Simulation summary

* amorphous In-Zn oxide (In:Zn = 1:3), Zn atom (bonded to 4 O; 3.90 Å from the defect) at an O vacancy holding one H (charge +1; as H on metal; the missing O was bonded to 1 In and 3 Zn; nearest metals Zn at 2.0 Å, Zn at 2.0 Å, In at 2.4 Å, Zn at 2.4 Å and Zn at 3.2 Å): HSE06 on r2SCAN geometries (remark: such values missed their lab check; a learned potential made the glass; the sign means little, as η is near 1) ⁶⁷Zn quadrupole coupling C_Q (eQV_zz/h) -16.5 MHz
* amorphous GaZnO_x (Ga/Zn = 1/1), Zn atom (bonded to 4 O; 2.27 Å from the defect) at interstitial H (charge -1; as H on metal; nearest metals Zn at 1.7 Å, Zn at 1.9 Å, Zn at 2.3 Å, Zn at 2.8 Å and Zn at 3.0 Å): LAK on r2SCAN geometries (remark: such values missed their lab check; a learned potential made the glass; usually not the lowest form at this charge; includes a lasting rearrangement of the glass) ⁶⁷Zn quadrupole coupling C_Q (eQV_zz/h) -21.1 MHz
* amorphous Ga-Zn oxide (Ga:Zn = 1:5), Zn atom (bonded to 4 O; 3.72 Å from the defect) (the lower in coupling of 2 such) at an O vacancy holding two H (charge +2; as one H on metal and a hydroxyl; the missing O was bonded to 2 Ga and 1 Zn; nearest metals Ga at 1.4 Å, Zn at 1.9 Å, Ga at 2.3 Å, Zn at 3.6 Å and Zn at 3.6 Å): HSE06 on r2SCAN geometries (remark: such values missed their lab check; a learned potential made the glass; includes a lasting rearrangement of the glass) ⁶⁷Zn quadrupole coupling C_Q (eQV_zz/h) -17.3 MHz
* amorphous InGaZnO4, Zn atom (bonded to 4 O; 2.76 Å from the defect) at interstitial H (charge +1; as a hydroxyl; nearest metals Zn at 2.3 Å, In at 2.5 Å, Zn at 2.6 Å, Ga at 2.6 Å and Zn at 2.8 Å): HSE06 on r2SCAN geometries (remark: such values missed their lab check; a learned potential made the glass; the sign means little, as η is near 1) ⁶⁷Zn quadrupole coupling C_Q (eQV_zz/h) -19.4 MHz
* amorphous multicomponent oxide with In, Ga and Zn cations in a mole ratio of 2:1:1, Zn atom (bonded to 3 O; to 4 O without the defect; 2.49 Å from the defect) at an O vacancy holding one H (charge +1; as H on metal; the missing O was bonded to 2 In and 2 Zn; nearest metals Zn at 2.0 Å, In at 2.2 Å, In at 2.2 Å, Zn at 2.5 Å and Zn at 3.5 Å): LAK on r2SCAN geometries (remark: such values missed their lab check; a learned potential made the glass) ⁶⁷Zn quadrupole coupling C_Q (eQV_zz/h) 59.5 MHz
* amorphous In-Ga-Zn oxide (In:Ga:Zn = 1:3:6), Zn atom (bonded to 4 O; 2.23 Å from the defect) at an O vacancy (charge +2; the missing O was bonded to 1 In and 3 Zn; nearest metals Zn at 2.2 Å, In at 2.4 Å, Zn at 2.8 Å, Ga at 3.0 Å and Zn at 3.0 Å): r2SCAN (remark: such values missed their lab check; a learned potential made the glass) ⁶⁷Zn quadrupole coupling C_Q (eQV_zz/h) 16.5 MHz, η (EFG) 0.82
* amorphous multicomponent oxide with In, Ga and Zn cations in a mole ratio of 5:1:3, Zn atom (bonded to 4 O; 2.42 Å from the defect) at interstitial H (charge +1; as a hydroxyl; nearest metals Zn at 2.4 Å, In at 2.7 Å, In at 2.9 Å, In at 2.9 Å and In at 2.9 Å): r2SCAN (remark: such values missed their lab check; a learned potential made the glass; includes a lasting rearrangement of the glass) ⁶⁷Zn quadrupole coupling C_Q (eQV_zz/h) -16.6 MHz, η (EFG) 0.83
* amorphous InZnO_x (In/Zn = 1/1), Zn atom (bonded to 4 O; 3.78 Å from the defect) at interstitial H (charge -1; as a hydroxyl; nearest metals In at 2.7 Å, In at 2.7 Å, In at 2.9 Å, In at 3.1 Å and Zn at 3.1 Å): LAK on r2SCAN geometries (remark: such values missed their lab check; a learned potential made the glass; it may ionize in a larger cell; metals trap two of the electrons, and in HSE06 such forms are almost never as stable as charge +1; includes a lasting rearrangement of the glass) ⁶⁷Zn quadrupole coupling C_Q (eQV_zz/h) 9.5 MHz
* amorphous In-Ga-Zn oxide (In:Ga:Zn = 1:1:2), Zn atom (bonded to 5 O at 2.00 to 2.25 Å), defect-free, quenched sample 4: LAK on r2SCAN geometries (remark: such values missed their lab check; a learned potential made the glass) ⁶⁷Zn quadrupole coupling C_Q (eQV_zz/h) -10.0 MHz
* amorphous In-Ga-Zn oxide (In:Ga:Zn = 1:3:2), Zn atom (bonded to 4 O at 1.91 to 2.42 Å), defect-free, quenched sample 5: LAK on r2SCAN geometries (remark: such values missed their lab check; a learned potential made the glass) ⁶⁷Zn quadrupole coupling C_Q (eQV_zz/h) 38.8 MHz
* amorphous multicomponent oxide with In, Ga and Zn cations in a mole ratio of 2:2:1, Zn atom (bonded to 4 O; 3.21 Å from the defect) at interstitial H (charge -1; as H on metal; nearest metals In at 1.7 Å, Ga at 2.5 Å, Ga at 2.6 Å, Zn at 3.2 Å and Ga at 3.3 Å): LAK on r2SCAN geometries (remark: such values missed their lab check; a learned potential made the glass; usually not the lowest form at this charge; includes a lasting rearrangement of the glass) ⁶⁷Zn quadrupole coupling C_Q (eQV_zz/h) 26.2 MHz
* amorphous multicomponent oxide with In, Ga and Zn cations in a mole ratio of 1:1:4, Zn atom (neighbours O at 1.88, 1.95, 1.99 and 2.00 Å; nearest metal Zn at 2.70 Å; 3.9 Å from the defect) at interstitial H (charge +1; as a hydroxyl; nearest metals Zn at 2.5 Å, In at 2.6 Å, Ga at 2.7 Å, In at 2.8 Å and Zn at 2.9 Å): r2SCAN (remark: such values missed their lab check; a learned potential made the glass) ⁶⁷Zn quadrupole coupling C_Q (eQV_zz/h) -14.4 MHz, η (EFG) 0.37
* amorphous In-Zn oxide (In:Zn = 5:1), Zn atom (bonded to 4 O at 1.86 to 2.05 Å), defect-free, quenched sample 2: HSE06 on r2SCAN geometries (remark: such values missed their lab check; a learned potential made the glass) ⁶⁷Zn quadrupole coupling C_Q (eQV_zz/h) 29.4 MHz
* amorphous In-Ga-Zn oxide (In:Ga:Zn = 5:1:6), Zn atom (with a share of the trapped electrons; neighbours O at 1.97, 2.04 and 2.05 Å; nearest metal In at 2.73 Å; 5.01 Å from the defect) at interstitial H (charge -1; as a hydroxyl; nearest metals Zn at 2.3 Å, In at 2.6 Å, In at 2.8 Å, Zn at 2.9 Å and In at 2.9 Å): LAK on r2SCAN geometries (remark: such values missed their lab check; a learned potential made the glass; it may ionize in a larger cell; metals trap two of the electrons, and in HSE06 such forms are almost never as stable as charge +1; the sign means little, as η is near 1) ⁶⁷Zn quadrupole coupling C_Q (eQV_zz/h) -10.1 MHz, η (EFG) 0.97
* amorphous multicomponent oxide with In, Ga and Zn cations in a mole ratio of 1:2:1, Zn atom (bonded to 4 O; 3.03 Å from the defect) at an O vacancy holding one H (charge +1; as H on metal; the missing O was bonded to 3 In and 1 Ga; nearest metals In at 1.9 Å, In at 2.5 Å, In at 2.6 Å, Ga at 2.7 Å and Zn at 3.0 Å): HSE06 on r2SCAN geometries (remark: such values missed their lab check; a learned potential made the glass; includes a lasting rearrangement of the glass) ⁶⁷Zn quadrupole coupling C_Q (eQV_zz/h) 15.3 MHz
* amorphous InZnO_x (In/Zn = 1/2), Zn atom (bonded to 5 O; 3.73 Å from the defect) at interstitial H (charge -1; as H on metal; nearest metals Zn at 1.5 Å, In at 2.2 Å, Zn at 2.5 Å, In at 2.6 Å and Zn at 2.8 Å): LAK on r2SCAN geometries (remark: such values missed their lab check; a learned potential made the glass; usually not the lowest form at this charge; includes a lasting rearrangement of the glass) ⁶⁷Zn quadrupole coupling C_Q (eQV_zz/h) 15.1 MHz
* amorphous multicomponent oxide with In, Ga and Zn cations in a mole ratio of 4:2:3, Zn atom (neighbours O at 1.90, 1.98 and 2.03 Å; H at 1.82 Å; nearest metal Zn at 3.02 Å; 1.82 Å from the defect) at an O vacancy holding one H (charge +1; as H on metal; the missing O was bonded to 2 In and 2 Zn; nearest metals Zn at 1.8 Å, Zn at 1.9 Å, In at 2.0 Å, In at 2.6 Å and In at 3.7 Å): LAK on r2SCAN geometries (remark: such values missed their lab check; a learned potential made the glass) ⁶⁷Zn quadrupole coupling C_Q (eQV_zz/h) 24.2 MHz, η (EFG) 0.52
* amorphous InZnO_x (In/Zn = 2/1), Zn atom (bonded to 4 O at 1.91 to 2.08 Å), quenched sample no. 2, free of defects: r2SCAN (remark: such values missed their lab check; a learned potential made the glass; the sign means little, as η is near 1) ⁶⁷Zn quadrupole coupling C_Q (eQV_zz/h) 15.6 MHz, η (EFG) 0.99
* amorphous multicomponent oxide with In, Ga and Zn cations in a mole ratio of 2:1:3, Zn atom (bonded to 4 O; 3.52 Å from the defect) at an O vacancy (charge +2; the missing O was bonded to 1 In, 1 Ga and 2 Zn; nearest metals Zn at 2.1 Å, Zn at 2.2 Å, In at 2.4 Å, Ga at 2.5 Å and In at 3.0 Å): HSE06 on r2SCAN geometries (remark: such values missed their lab check; a learned potential made the glass) ⁶⁷Zn quadrupole coupling C_Q (eQV_zz/h) -5.2 MHz